{"formula": "gas-phase reaction SiH3(OEt) → SiH3(OH) + C2H4", "xc": "r2SCAN-D4//PBE0-D3(BJ)", "remark": "not checked against measurements", "reaction enthalpy at 298 K [kJ mol⁻¹]": 64.0}
{"formula": "formation of IrHCl4 from IrCl3 and HCl by gas-phase oxidative addition", "xc": "PBE0-D3(BJ)//ωB97X-D3(BJ)", "remark": "the same calculation in ωB97M-V missed its lab check on transition metals' reaction enthalpies; strong spin-orbit coupling is left out", "enthalpy of reaction at 298 K [kJ mol⁻¹]": -40.4}
{"formula": "gas-phase reaction Al(C2H5)2(MeCp) → Al(C2H5)2 + MeCp", "xc": "rev-vdW-DF2//PBE0-D3(BJ)", "remark": "not checked against measurements", "reaction enthalpy at 298 K [kJ mol⁻¹]": 303.6}
{"formula": "reaction of YCl3 with Si2H6 to form Y(SiH3)Cl2 and SiH3Cl in the gas phase", "xc": "PBE0-D3(BJ)//ωB97X-D3(BJ)", "remark": "not checked against measurements", "enthalpy of reaction at 298 K [kJ mol⁻¹]": 140.9}
{"formula": "formation of PtH(CH3)Cl2(CO)2 from PtCl2(CO)2 and CH4 by gas-phase oxidative addition", "xc": "PW6B95-D3(BJ)//ωB97X-D3(BJ)", "remark": "the same calculation in ωB97M-V missed its lab check on transition metals' reaction enthalpies", "enthalpy of reaction at 298 K [kJ mol⁻¹]": 154.9}
{"formula": "gas-phase reaction Ir(EtCp)(cod) → Ir(cod) + EtCp", "case": "cod: 1,5-cyclooctadiene", "xc": "PBE0-D3(BJ)", "remark": "not checked against measurements", "reaction enthalpy at 298 K [kJ mol⁻¹]": 465.8, "ΔrS at 298 K, 1 bar [J/(mol K)]": 222}
{"formula": "gas-phase reaction MoO2Br2 + Si(OH)(OSiH3)3 → MoO2(OH)Br + SiBr(OSiH3)3", "case": "second reactant: a molecular model of a lone silanol; surface modeled: silica", "xc": "ωB97M-V//ωB97X-D3(BJ)", "remark": "not checked against measurements", "enthalpy of reaction at 298 K [kJ mol⁻¹]": 41.9, "Gibbs free energy of the products relative to the reactants at 100 °C and 1 bar [kJ mol⁻¹]": 40.2, "Gibbs free energy of the products relative to the reactants at 200 °C and 1 bar [kJ mol⁻¹]": 39.6, "Gibbs free energy of the products relative to the reactants at 300 °C and 1 bar [kJ mol⁻¹]": 38.8, "Gibbs free energy of the products relative to the reactants at 400 °C and 1 bar [kJ mol⁻¹]": 38.1}
{"formula": "SnCl4 + N2H4 → Sn(NH2NH)Cl3 + HCl (gas-phase protonolysis)", "xc": "r2SCAN-D4//ωB97X-D3(BJ)", "enthalpy of reaction at 298 K [kJ mol⁻¹]": 63.4}